CaCu₂O₄ [I4₁/a, tetragonal]
functional: HSE06 with independent particles, at long wavelengths
long-wavelength birefringence in the independent-particle approximation with HSE06 bands: 0.465
static refractive index (HSE06, independent-particle approximation): 2.42

Fe₂Ti₂O₇ [C2/m, monoclinic]
functional: HSE06 with independent particles, at long wavelengths
long-wavelength birefringence in the independent-particle approximation with HSE06 bands: 0.090
static refractive index (HSE06, independent-particle approximation): 2.07

Cs₂MnF₅ [P4/mmm, tetragonal]
functional: HSE06 with independent particles, at long wavelengths
long-wavelength birefringence in the independent-particle approximation with HSE06 bands: 0.034
static refractive index (HSE06, independent-particle approximation): 1.47

MgZn₃Te₄ [I4̄2m, tetragonal]
functional: HSE06 with independent particles, at long wavelengths
long-wavelength birefringence in the independent-particle approximation with HSE06 bands: 0.002
static refractive index (HSE06, independent-particle approximation): 2.54

cubic perovskite barium titanate
functional: HSE06 with independent particles, at long wavelengths
long-wavelength birefringence in the independent-particle approximation with HSE06 bands: 0.000
static refractive index (HSE06, independent-particle approximation): 2.23
measured: refractive index 2.4 (cubic, single crystal, approximate, above Curie point, interferometry); BaTiO3 (P4mm): size of the birefringence 0.064 (single crystal, at 600 nm)

MgZrO3 [R3c]
functional: HSE06 with independent particles, at long wavelengths
long-wavelength birefringence in the independent-particle approximation with HSE06 bands: 0.048
static refractive index (HSE06, independent-particle approximation): 1.91

LiMnVF₆ [P4₂nm, tetragonal]
functional: HSE06 with independent particles, at long wavelengths
long-wavelength birefringence in the independent-particle approximation with HSE06 bands: 0.019
static refractive index (HSE06, independent-particle approximation): 1.49

Ga2SnTe [I-42d]
functional: HSE06 with independent particles, at long wavelengths
long-wavelength birefringence in the independent-particle approximation with HSE06 bands: 0.054
static refractive index (HSE06, independent-particle approximation): 3.58